Simulation summary

r2SCAN predicts that rhombohedral SrGa2TiO6 [R3m] (no spin) has a density of 5.44 g/cm³ and a cohesive energy of 5.64 eV/atom. r2SCAN gives cubic RhOCl [F-43m] a formation energy of -0.79 eV per atom. r2SCAN gives K4FeTe3 [Cc] a theoretical least direct gap of 1.14 eV. r2SCAN predicts that FeCoAl3 [I4mm] has a volume of 12.1 Å³ per atom.